At the DFT (r2SCAN) level, Bi(HCO2)3 (R3m) shows a ΔHf of -1.01 eV atom⁻¹.